Crystal	Symmetry	Method	Effective mass of electrons [m_e]
monoclinic Ag3RbSe2	C2/m	DFT (r2SCAN)	0.18
monoclinic CaCe2I6	C2/m	r2SCAN+rVV10	35.00
Li2ZnCl4	Fd-3m	DFT (r2SCAN)	0.44
tetragonal CrLaO4Sr	I4mm	r2SCAN+U	0.73
trigonal B2Cl8CsRb	P-3	r2SCAN+rVV10	0.47
monoclinic K3Se3Zr	C2/m	r2SCAN+rVV10	0.57
triclinic HgO14P4V2	P-1	r2SCAN+U	1.90
tetragonal GaMoO6Pa	P4_2nm	DFT (r2SCAN)	12.00
monoclinic Ca2FeN2	C2/m	DFT (r2SCAN)	1.10
SrCaF4	I41/amd	DFT (r2SCAN)	0.55
cubic GaIrLiTa	F-43m	DFT (r2SCAN)	0.40
monoclinic FOV	P2/m	r2SCAN+U	2.60
PdPtCl6	C2/m	r2SCAN+rVV10	1.80
In4SnTe7	Pmn21	r2SCAN+rVV10	0.49
tetragonal NbO6Ta2	P4_2/mnm	DFT (r2SCAN)	1.40
Rb3CeEr2S6	C2/m	r2SCAN+rVV10	0.70
orthorhombic C6H8N4	Pna2_1	r2SCAN+rVV10	2.00
Er2TeSe2	Immm	r2SCAN+rVV10	0.37
monoclinic Te5Zr	Cm	r2SCAN+rVV10	0.18
Rb3Ac3PuO8	R-3m	DFT (r2SCAN)	9.20
rhombohedral Mg2O6SbSc	R3	DFT (r2SCAN)	0.55
monoclinic I4NaO12Y	Cc	r2SCAN+rVV10	4.30
monoclinic AgLaSe4Sr2	P2/m	r2SCAN+rVV10	0.52
orthorhombic Al4S7Sr	Pmn2_1	DFT (r2SCAN)	0.60